Calculated properties

Formula, Space group, System, Method, Remark, Surface formation energy [J m⁻²]
trigonal MgHg2S2Se, No. 156, "(11-20) surface plane, thickness t = 4.2 Å", PBE, doubtful: it includes the strain energy of another functional's geometry, 0.23
zincblende cadmium monosulfide, -, "(110) surface plane, thickness t = 6.2 Å", CHGNet 0.3.0 (machine-learned potential), -, 0.23
scheelite hafnium germanate, -, "(001) surface plane, thickness t = 10.6 Å", PBEsol, doubtful: it includes the strain energy of another functional's geometry, 1.17
trigonal In6AsP2Sb3, No. 157, "(10-10) surface plane, thickness t = 13.4 Å", MACE-MPA-0 (machine-learned potential), -, 0.34